DFT results

In replacing Si near the interface of an amorphous SiO$_{2}$ layer on amorphous InGaZnO$_{4}$, within a-SiO$_{2}$, 0.9 Å beyond interface 2, first shell of 4 O | HSE06 (remark: one site in one model; this method missed its lab check) | isotropic HFCC (17O) of the atom with the largest spin population, charge state 0 -52.6 MHz